DFT results

compound; symmetry; functional; remark; directional harmonic mean hole mass ⟨1/m_h*⟩⁻¹ [m_0]
Au3RbS2; P-3m1; DFT-r2SCAN; -; 0.496
Ge4S7O; Cm; DFT (LDA); -; 0.502
AgZnAsO4; I-4; DFT-r2SCAN; doubtful; 2.168
SnTi2O6; Ima2; DFT-PBEsol; doubtful; 4.745